{"formula": "ordered MgS0.25Te0.75", "sg": "P3m1, No. 156", "xc": "PBEsol+U", "calculated energy gap [eV]": 1.8}
{"formula": "LiZnSbO4", "sg": "I-4", "xc": "PBEsol+U", "elastic stiffness constant C33 [GPa]": 100.8, "elastic stiffness constant C44 [GPa]": 35.67, "polycrystalline Poisson's ratio ν (Hill average)": 0.350}
{"formula": "Na2SiN2", "sg": "C2/m, No. 12", "case": "at the lattice parameters of Na2CN2", "xc": "r2SCAN", "remark": "without LO-TO splitting", "highest optical phonon frequency at Γ [cm-1]": 1389}
{"formula": "Hf2MnRh", "sg": "P4/mmm", "xc": "SevenNet-l3i5 (machine-learned potential)", "formation enthalpy [eV per atom]": -0.6}
{"formula": "TaAlSn", "sg": "Imma", "xc": "r2SCAN+SOC", "average DOS within approximately ±0.4 eV of the Fermi level [states/eV per atom]": 0.407}
{"formula": "Fr4BiAsSb4", "sg": "Fmm2", "xc": "HSE06", "remark": "doubtful: it includes the strain energy of another functional's geometry", "formation enthalpy [eV per atom]": -0.4}
{"formula": "InGa5BP7", "sg": "R3m", "case": "on the lattice of InGa5BAs7", "xc": "r2SCAN", "mean distance to the closest neighbouring atom [Å]": 2.379, "avg. 1NN shell distance (P site) [Å]": 2.438}
{"formula": "ordered CaGa1.5Al0.5", "sg": "Cm, No. 8", "xc": "r2SCAN", "mean atomic volume [Å³/atom]": 21}
{"formula": "Au6BSn2", "sg": "Fm-3m", "xc": "PET-OMat-S (machine-learned potential)", "remark": "without LO-TO splitting", "highest optical phonon frequency at Γ [cm-1]": 401}
{"formula": "CuHg2BSe4", "sg": "I-4, No. 82", "xc": "SOGGA11-X", "mean atomic volume [Å³/atom]": 23}
{"formula": "In2S2Se", "sg": "I4_1md, No. 109", "xc": "optB88-vdW", "mean atomic volume [Å³/atom]": 31}
{"formula": "ThOsH6", "sg": "R-3m, No. 166", "case": "+1% (10-10) biaxial strain", "xc": "r2SCAN", "mean atomic volume [Å³/atom]": 9}